Calculated properties

| Crystal | Symmetry | Case | Functional | Result |
|---|---|---|---|---|
| beta-SeO2 | Pmc21 | - | the Bethe-Salpeter equation (on r2SCAN's bands) | S1 exciton binding energy (BSE) 1.338 eV; energy of the lowest singlet exciton relative to the lowest triplet 522.3 meV; oscillator strength f of the lowest-energy bright exciton, maximized over light polarization 10.7 per nm³; total oscillator strength density of the lowest-lying bright exciton 3.57 per nm³; energy of the first non-dark singlet exciton relative to the lowest singlet 0.000 meV; first bright exciton energy above S1 0.000 meV |
| AgZn2AlS4 | I-42m, no. 121 | start: r²SCAN, carriers: electrons | G0W0@r2SCAN | smallest principal electron effective mass (G₀W₀) 0.21 mₑ; electron effective mass m* from one-shot GW along the axis of largest mass 0.22 mₑ; assured G0W0 electron DOS effective mass 0.21 mₑ; electron complexity factor (G0W0) 1; assured n-type complexity factor calculated with G0W0 1 |